Simulation summary

crystal & space group & theory & mean atomic volume [Å³/atom] \\
\hline
TaTiMoP3 & No. 156 & PBE & 15 \\